DFT results

With hybrid DFT (HSE06), we obtain for Ge on Te's site in ZnTe [F-43m] (charge -2) a distance between Ge and its 4 nearest Zn neighbours of 2.37 angstrom and a radial force constant kr between Ge and each of its 4 nearest Zn neighbours of 7.2 eV/Å².